DFT results

| compound | space group | method | result |
|---|---|---|---|
| SrMgSn2O6 | P42/nmc | DFT (r2SCAN) | ρ$_{calc}$ 6.09 g/cm3; energy relative to competing phases 52 meV per atom; cohesion energy 5.03 eV atom⁻¹ |
| HfMgN$_{4}$Sr$_{3}$ | Pnna | r2SCAN+rVV10 | ρ$_{calc}$ 5.45 g/cm3; energy relative to competing phases 62 meV per atom; cohesion energy 4.90 eV atom⁻¹ |
| AlGaLiO$_{6}$Sb | Pna2$_{1}$ | DFT (r2SCAN) | ρ$_{calc}$ 5.21 g/cm3; energy relative to competing phases 53 meV per atom; cohesion energy 4.99 eV atom⁻¹ |
| AuFO$_{15}$Pt$_{7}$ | P3$_{1}$ | B3LYP | ρ$_{calc}$ 12.02 g/cm3; energy relative to competing phases 189 meV per atom |
| Y4Hf4N7 | P-3m1 | DFT (r2SCAN) | ρ$_{calc}$ 9.34 g/cm3; energy relative to competing phases 12 meV per atom; cohesion energy 6.87 eV atom⁻¹; total DOS at the Fermi energy 0.24 per eV per atom |
| Fe$_{3}$Pt | P6$_{3}$/mmc | DFT (r2SCAN) | ρ$_{calc}$ 11.36 g/cm3; energy relative to competing phases 91 meV per atom; cohesion energy 5.03 eV atom⁻¹; total DOS at the Fermi energy 0.72 per eV per atom |
| Bi$_{2}$HfO$_{12}$Sc$_{2}$Sn | Cmm2 | r2SCAN+rVV10 | ρ$_{calc}$ 7.28 g/cm3; energy relative to competing phases 36 meV per atom; cohesion energy 5.61 eV atom⁻¹ |
| CoNiSi2 | P21 | DFT (r2SCAN) | ρ$_{calc}$ 6.71 g/cm3; energy relative to competing phases 36 meV per atom; cohesion energy 5.12 eV atom⁻¹; total DOS at the Fermi energy 0.40 per eV per atom |
| Dy$_{5}$Ga$_{2}$Ir$_{2}$Lu$_{3}$ | F$\bar{4}$3m | DFT (r2SCAN) | ρ$_{calc}$ 10.58 g/cm3; total DOS at the Fermi energy 0.43 per eV per atom |
| Ge$_{3}$Mg$_{2}$O$_{8}$ | P4$_{3}$32 | DFT (r2SCAN) | ρ$_{calc}$ 4.67 g/cm3; energy relative to competing phases 47 meV per atom; cohesion energy 5.09 eV atom⁻¹ |
| NaRh5P3 | Pnma | DFT (r2SCAN) | ρ$_{calc}$ 8.14 g/cm3; energy relative to competing phases 41 meV per atom; cohesion energy 5.05 eV atom⁻¹; total DOS at the Fermi energy 0.34 per eV per atom |
| LaO$_{7}$Sr$_{2}$V$_{2}$ | P2$_{1}$/m | DFT (r2SCAN) | ρ$_{calc}$ 5.80 g/cm3; energy relative to competing phases 2 meV per atom; cohesion energy 6.22 eV atom⁻¹; total DOS at the Fermi energy 0.11 per eV per atom |
| P$_{2}$Si$_{7}$Zn | I$\bar{4}$m2 | DFT (r2SCAN) | ρ$_{calc}$ 2.73 g/cm3; energy relative to competing phases 36 meV per atom; cohesion energy 4.22 eV atom⁻¹ |
| CuO$_{32}$Sc$_{7}$Y$_{8}$ | Cm | DFT (r2SCAN) | ρ$_{calc}$ 4.69 g/cm3; energy relative to competing phases 111 meV per atom; cohesion energy 6.19 eV atom⁻¹ |
| AuV13Mo14O77 | R3 | r2SCAN+rVV10 | ρ$_{calc}$ 3.95 g/cm3; energy relative to competing phases 115 meV per atom; cohesion energy 5.63 eV atom⁻¹ |
| In$_{5}$Pt$_{3}$ | P4/nmm | DFT (r2SCAN) | ρ$_{calc}$ 11.54 g/cm3; energy relative to competing phases 34 meV per atom; cohesion energy 4.21 eV atom⁻¹; total DOS at the Fermi energy 0.36 per eV per atom |
| TmBiS3 | P213 | r2SCAN+rVV10 | ρ$_{calc}$ 6.13 g/cm3; energy relative to competing phases 67 meV per atom |
| Cu$_{2}$LaSi | P6$_{3}$/mmc | DFT (r2SCAN) | ρ$_{calc}$ 6.56 g/cm3; energy relative to competing phases 83 meV per atom; cohesion energy 4.52 eV atom⁻¹; total DOS at the Fermi energy 0.38 per eV per atom |
| Ca$_{3}$Ge$_{2}$Ru$_{4}$Si$_{2}$Y | P4mm | DFT (r2SCAN) | ρ$_{calc}$ 5.62 g/cm3; cohesion energy 5.08 eV atom⁻¹; total DOS at the Fermi energy 0.477 per eV per atom |
| CsN$_{5}$Zr$_{4}$ | P$\bar{6}$m2 | r2SCAN+rVV10 | ρ$_{calc}$ 6.65 g/cm3; energy relative to competing phases 96 meV per atom; cohesion energy 6.49 eV atom⁻¹; total DOS at the Fermi energy 0.16 per eV per atom |
| SbSe$_{4}$Te | P2/m | r2SCAN+D4 | ρ$_{calc}$ 5.76 g/cm3; energy relative to competing phases 44 meV per atom; total DOS at the Fermi energy 0.40 per eV per atom |
| Os$_{4}$Si$_{4}$Th$_{3}$ | I$\bar{4}$3m | DFT (r2SCAN) | ρ$_{calc}$ 12.30 g/cm3; energy relative to competing phases 69 meV per atom; cohesion energy 6.98 eV atom⁻¹; total DOS at the Fermi energy 0.15 per eV per atom |
| LiRu$_{7}$ | P$\bar{3}$m1 | DFT (r2SCAN) | ρ$_{calc}$ 10.77 g/cm3; energy relative to competing phases 40 meV per atom; cohesion energy 5.67 eV atom⁻¹; total DOS at the Fermi energy 0.77 per eV per atom |
| ordered BeGe$_{0.5}$Si$_{0.5}$As$_{2}$ | I$\bar{4}$ | DFT (r2SCAN) | ρ$_{calc}$ 4.48 g/cm3; energy relative to competing phases 0 meV per atom; cohesion energy 3.71 eV atom⁻¹ |
| B$_{3}$Nb$_{2}$ | Cmcm | DFT (r2SCAN) | ρ$_{calc}$ 7.19 g/cm3; energy relative to competing phases -7 meV per atom; cohesion energy 7.11 eV atom⁻¹; total DOS at the Fermi energy 0.27 per eV per atom |
| TiVO4 | C2/m | r2SCAN+U | ρ$_{calc}$ 3.84 g/cm3; energy relative to competing phases 5 meV per atom |
| Cr$_{4}$O$_{9}$Sb$_{2}$ | C2/c | r2SCAN+U | ρ$_{calc}$ 5.59 g/cm3; energy relative to competing phases 21 meV per atom |
| SrN4 | I41/amd | r2SCAN+rVV10 | ρ$_{calc}$ 2.60 g/cm3; energy relative to competing phases 129 meV per atom; cohesion energy 4.54 eV atom⁻¹; total DOS at the Fermi energy 0.46 per eV per atom |
| Bi$_{6}$La$_{2}$NiS$_{2}$SrY$_{5}$ | R3m | r2SCAN+rVV10 | ρ$_{calc}$ 7.36 g/cm3; energy relative to competing phases 41 meV per atom; cohesion energy 4.81 eV atom⁻¹; total DOS at the Fermi energy 0.20 per eV per atom |
| Mg$_{2}$Se$_{12}$Sn$_{5}$ | P2/m | r2SCAN+rVV10 | ρ$_{calc}$ 5.36 g/cm3; energy relative to competing phases 31 meV per atom; cohesion energy 3.42 eV atom⁻¹ |
| K8Sr8PbSn7HCl38F | P1 | r2SCAN+rVV10 | ρ$_{calc}$ 3.37 g/cm3; energy relative to competing phases 29 meV per atom |
| Ag$_{2}$CuTi | P4/nmm | DFT (r2SCAN) | ρ$_{calc}$ 8.61 g/cm3; energy relative to competing phases 24 meV per atom; cohesion energy 3.63 eV atom⁻¹; total DOS at the Fermi energy 0.39 per eV per atom |